First-principles data

HSE06 run on Rb2TiSe3 (Cmcm, orthorhombic) finished: calculated band-gap energy = 1.7 eV
r2SCAN run on Li2ZnGa2 (R-3m, rhombohedral) finished: volume per atom = 15 Å^3/atom